Simulation summary

PBEsol gives the band of the O-H stretch of hydrogen-bonded OH bonded to Hf and Si (one mode per cell) at the reacting site after the step O-HfCl3* + H2O2 → O-HfCl2(OOH)* + HCl (earlier: HfCl4 binds at O-H and loses Cl as HCl) on α-cristobalite SiO$_2$(101) surface with 4.9 single silanol groups per nm² (supercell cross-section 1.6 nm²) (remark: the product may have lower forms) an average length of the bonds undergoing the stretching vibration of 1.006 Å.